We ran PBEsol on the (101) surface of BaMg2Bi2 in I4/mmm (4.4 Å film) and found that its ionization potential is 3.8 eV.

When a neutral Al antisite on the Mg site (4-fold site) in ordered MgGa₀.₅Al₁.₅O₄ in #160 (56-atom simulation cell) is calculated with r²SCAN, the calculated widest gap near the Fermi level is 4.346 eV and the calculated gap between filled and empty levels is 0.000 eV.

When neutral interstitial Al in LaIrAl₆ in #123 (32-atom simulation cell) is calculated with PBEsol, the density of states within about 0.4 eV of the Fermi level is 0.325 states/eV per atom.

When a neutral Rb antisite on the Cs site (site 2 of 2) in Cs₂RbInI₄ in #10 (32-atom simulation cell) is calculated with r²SCAN, the mean outward shift of the defect site's first shell of neighbours is -0.098 Å and the largest shift of a host atom is 0.104 Å.

When a Cl-for-Se substitution in Pd₃Se₄ in #141 (site fraction 1/16) is calculated with BEEF-vdW, the density of states within about 0.4 eV of the Fermi level is 0.586 states/eV per atom.

We ran r2SCAN+D3(BJ)-ATM on W substituting for Al in Ti2AlC MAX phase in P63/mmc (1 in 8) and found that its density of states within about 0.4 eV of the Fermi level is 0.527 states/eV per atom.

We ran HSE06 on magnesium orthosilicate in #227 and found that its lattice constant a is 8.060 Å. As measured, Mg2SiO4 (Fd-3m) has a = 8.09 Å (spinel).

When Cd₂MnHgTe₄ in #25 is calculated with rMS-RPBEl, the calculated widest gap near the Fermi level is 0.717 eV and the calculated gap between filled and empty levels is 0.717 eV.

When a (101) slab of Cr₂Rh₃Zn in #123 (t_film = 8.5 Å) is calculated with PBEsol, the density of states within about 0.2 eV of the Fermi level is 1.272 states/eV per atom, the spin polarisation near the Fermi level is 56.59 % and the largest spin moment on one atom is 3.245 μB.

We ran HSE06 on a neutral missing Ni atom (5-fold site) in ordered Hf₀.₅Ti₀.₅NiSi₄ in #1 (36-atom simulation cell) and found that its density of states within about 0.4 eV of the Fermi level is 0.294 states/eV per atom.

We ran PBEsol on a Fe-for-Ir substitution in BaIr₂In₉ in #191 (site fraction 1/4) and found that its substitution energy is 0.9 eV.

When Zr₂IrPtSi₂ in #31 is calculated with MACE-MPA-0 (machine-learned potential) (remark: without LO-TO splitting), the top optical phonon is 347 cm⁻¹.

We ran vdW-DF-cx on a neutral missing As atom (site 1 of 5) in ordered Ga₀.₇₅Al₀.₂₅P₀.₃₇₅As₀.₆₂₅ in #6 (32-atom simulation cell, with respect to the elemental phases) (remark: doubtful: it includes the strain energy of another functional's geometry) and found that its defect formation energy is 2.7 eV.

When the (010) surface of MgCdZnTe3 in Imm2 (6.7 Å film) is calculated with HISS, the calculated band gap is 2.8 eV.

We ran PBEsol on a (100) slab of Rh₂PdSn in #139 (t_film = 4.1 Å) and found that its surface energy is 1.9 J/m².

When a neutral missing Nb atom (site 2 of 2) in Nb₄AlGeC₂ in #187 (32-atom simulation cell, with respect to the elemental phases) is calculated with HSE06 (remark: doubtful: it includes the strain energy of another functional's geometry), the defect formation energy is 4.5 eV.